Calculated properties

initially bare Au(100), after adsorbing 3.0 H per nm², 1.34 nm² cell by r²SCAN+rVV10 → broken back-bond count per simulation cell 0